Calculated properties

ωB97M-V//ωB97X-D3(BJ) run on gas-phase protolysis TaH3Cp2 + PH3 → TaH2(PH2)Cp2 + H2 (remark: this method missed its lab check on transition metals' reaction enthalpies) finished: ΔH of reaction at 298 K = -15.8 kJ mol⁻¹, reaction Gibbs free energy (T = 100 °C, p = 1 bar) = -2.5 kJ mol⁻¹, reaction Gibbs free energy (T = 200 °C, p = 1 bar) = 0.7 kJ mol⁻¹, reaction Gibbs free energy (T = 300 °C, p = 1 bar) = 3.7 kJ mol⁻¹, reaction Gibbs free energy (T = 400 °C, p = 1 bar) = 6.4 kJ mol⁻¹
ωB97M-V//ωB97X-D3(BJ) run on ligand-exchange pathway from In(CH3)3 + SiCl(CH3)3 to In(CH3)2Cl + Si(CH3)4 in the gas phase (remark: not checked against measurements) finished: ΔH of reaction at 298 K = -48.7 kJ mol⁻¹, reaction Gibbs free energy (T = 100 °C, p = 1 bar) = -40.1 kJ mol⁻¹, reaction Gibbs free energy (T = 200 °C, p = 1 bar) = -38.1 kJ mol⁻¹, reaction Gibbs free energy (T = 300 °C, p = 1 bar) = -36.1 kJ mol⁻¹, reaction Gibbs free energy (T = 400 °C, p = 1 bar) = -34.2 kJ mol⁻¹
PW6B95-D3(BJ)//ωB97X-D3(BJ) run on gas-phase reaction BCl3 + (CH3)3CNH2 → BCl2NHC(CH3)3 + HCl finished: ΔH of reaction at 298 K = -56.2 kJ mol⁻¹
PBE0-D3(BJ)//ωB97X-D3(BJ) run on abstraction reaction Ti(CH3)Cl3 + OH → Ti(CH2)Cl3 + H2O in the gas phase (remark: the same calculation in ωB97M-V missed its lab check on transition metals' reaction enthalpies) finished: ΔH of reaction at 298 K = -75.1 kJ mol⁻¹